Task: estimate the ωB97M-V//ωB97X-D3(BJ) result for the electron-attachment-induced fragmentation of vapor-phase TiOCl into TiCl⁻ and neutral O (remark: not checked against measurements).
Answer: thermochemical threshold energy at 0 K 5.71 eV

Q: What does CCSD(T)//ωB97X-D3(BJ) give for non-resonant production of the fragment ion pair Cu⁺ + OAc⁻ by electron impact on gaseous Cu(OAc) (remark: not checked against measurements)?
A: The thermochemical threshold energy at 0 K is 8.18 eV.

Task: estimate the PBE0-D3(BJ)//ωB97X-D3(BJ) result for the gas-phase dissociative electron attachment e⁻ + MoCl5(AsH3) → MoCl5⁻ + AsH3 (remark: not checked against measurements).
Answer: thermochemical threshold energy at 0 K -3.61 eV

Task: estimate the PBE0-D3(BJ)//ωB97X-D3(BJ) result for the gas-phase dissociative electron attachment e⁻ + ZnMe(Me-amd) → ZnMe + Me-amd⁻ (Me-amd: N,N'-dimethylacetamidinato) (remark: not checked against measurements).
Answer: thermochemical threshold energy at 0 K 1.95 eV